Mn3(SeO3)4 [P21/c], temperature: 300 | Boltzmann equation in r²SCAN+U | average frequency-normalised phonon broadening at 300 K from r2SCAN+U Boltzmann transport calculations 2.80 % | relative contribution of phonon coherences to the lattice thermal conductivity at 300 K (BTE, r2SCAN+U) 20.00 %
A-site-ordered perovskite Fe4Cu3NdO12 | Boltzmann equation in r²SCAN+U | average frequency-normalised phonon broadening at 300 K from r2SCAN+U Boltzmann transport calculations 1.52 %
pyrochlore V2Lu2O7 | Boltzmann equation in r²SCAN+U | average frequency-normalised phonon broadening at 300 K from r2SCAN+U Boltzmann transport calculations 13.3 %
Ni2Ge3O8 [R-3m], temperature: 300 | Boltzmann equation in r²SCAN+U | average frequency-normalised phonon broadening at 300 K from r2SCAN+U Boltzmann transport calculations 1.60 % | relative contribution of phonon coherences to the lattice thermal conductivity at 300 K (BTE, r2SCAN+U) 2.87 %
CuGd3O6 [P-1], temperature: 300 | Boltzmann equation in r²SCAN+U | average frequency-normalised phonon broadening at 300 K from r2SCAN+U Boltzmann transport calculations 2.52 % | relative contribution of phonon coherences to the lattice thermal conductivity at 300 K (BTE, r2SCAN+U) 12.18 %
Mn2Li3Cl8 [P2/c], temperature: 300 | Boltzmann equation in r²SCAN+U+rVV10 | average frequency-normalised phonon broadening at 300 K from r2SCAN+U Boltzmann transport calculations 7.05 % | relative contribution of phonon coherences to the lattice thermal conductivity at 300 K (BTE, r2SCAN+U) 29.72 %
CrTa2O6 [P21/c], temperature: 300 | Boltzmann equation in r²SCAN+U | average frequency-normalised phonon broadening at 300 K from r2SCAN+U Boltzmann transport calculations 3.31 % | relative contribution of phonon coherences to the lattice thermal conductivity at 300 K (BTE, r2SCAN+U) 16.13 %
Cr4SnS8 [F-43m], temperature: 300 | Boltzmann equation in r²SCAN+U | average frequency-normalised phonon broadening at 300 K from r2SCAN+U Boltzmann transport calculations 0.58 % | relative contribution of phonon coherences to the lattice thermal conductivity at 300 K (BTE, r2SCAN+U) 1.27 %
V2MnBaO8 [C2/c], temperature: 300 | Boltzmann equation in r²SCAN+U | average frequency-normalised phonon broadening at 300 K from r2SCAN+U Boltzmann transport calculations 2.42 % | relative contribution of phonon coherences to the lattice thermal conductivity at 300 K (BTE, r2SCAN+U) 14.81 %
Mg5VO6 [C2/m] | Boltzmann equation in r²SCAN+U | average frequency-normalised phonon broadening at 300 K from r2SCAN+U Boltzmann transport calculations 0.68 %
ScVO3 [Ibca], temperature: 300 | Boltzmann equation in r²SCAN+U | average frequency-normalised phonon broadening at 300 K from r2SCAN+U Boltzmann transport calculations 0.97 % | relative contribution of phonon coherences to the lattice thermal conductivity at 300 K (BTE, r2SCAN+U) 5.50 %
In3VO6 [Ia-3], temperature: 300, grain: 20 | Boltzmann equation in r²SCAN+U | average frequency-normalised phonon broadening at 300 K from r2SCAN+U Boltzmann transport calculations 4.86 % | relative contribution of phonon coherences to the lattice thermal conductivity at 300 K (BTE, r2SCAN+U) 43.24 %
Ca6MnScB6O18 [P-1] | Boltzmann equation in r²SCAN+U | average frequency-normalised phonon broadening at 300 K from r2SCAN+U Boltzmann transport calculations 9.69 %
VCa2O3 [C2/m], temperature: 300 | Boltzmann equation in r²SCAN+U | average frequency-normalised phonon broadening at 300 K from r2SCAN+U Boltzmann transport calculations 0.97 %
Ti2VP3O12 [Cmcm], temperature: 300 | Boltzmann equation in r²SCAN+U | average frequency-normalised phonon broadening at 300 K from r2SCAN+U Boltzmann transport calculations 1.03 %
NiMgGe2O6 [R3], temperature: 300, grain: 50 | Boltzmann equation in r²SCAN+U | average frequency-normalised phonon broadening at 300 K from r2SCAN+U Boltzmann transport calculations 1.20 % | relative contribution of phonon coherences to the lattice thermal conductivity at 300 K (BTE, r2SCAN+U) 1.85 %
MoLaO3 [Pnma], temperature: 300, grain: 50 | Boltzmann equation in r²SCAN+U | average frequency-normalised phonon broadening at 300 K from r2SCAN+U Boltzmann transport calculations 2.20 % | relative contribution of phonon coherences to the lattice thermal conductivity at 300 K (BTE, r2SCAN+U) 7.15 %
V2F7 [C2/c] | Boltzmann equation in r²SCAN+U | average frequency-normalised phonon broadening at 300 K from r2SCAN+U Boltzmann transport calculations 8.90 %
Cr2MnO8 [Pnnm], temperature: 300 | Boltzmann equation in r²SCAN+U | average frequency-normalised phonon broadening at 300 K from r2SCAN+U Boltzmann transport calculations 1.70 % | relative contribution of phonon coherences to the lattice thermal conductivity at 300 K (BTE, r2SCAN+U) 5.00 %
VCuO3 [P-1], temperature: 300 | Boltzmann equation in r²SCAN+U | average frequency-normalised phonon broadening at 300 K from r2SCAN+U Boltzmann transport calculations 8.83 %
spinel manganese orthotitanate [Fd-3m], temperature: 300, grain: 50 | Boltzmann equation in r²SCAN+U | average frequency-normalised phonon broadening at 300 K from r2SCAN+U Boltzmann transport calculations 2.44 % | relative contribution of phonon coherences to the lattice thermal conductivity at 300 K (BTE, r2SCAN+U) 5.22 %
Ni3V2O8 [Cmce], temperature: 300 | Boltzmann equation in r²SCAN+U | average frequency-normalised phonon broadening at 300 K from r2SCAN+U Boltzmann transport calculations 1.40 % | relative contribution of phonon coherences to the lattice thermal conductivity at 300 K (BTE, r2SCAN+U) 3.00 %
VGa2O4 [P4_122], temperature: 300 | Boltzmann equation in r²SCAN+U | average frequency-normalised phonon broadening at 300 K from r2SCAN+U Boltzmann transport calculations 0.87 % | relative contribution of phonon coherences to the lattice thermal conductivity at 300 K (BTE, r2SCAN+U) 1.84 %
Fe8O9 [P-1] | Boltzmann equation in r²SCAN+U | average frequency-normalised phonon broadening at 300 K from r2SCAN+U Boltzmann transport calculations 3.72 %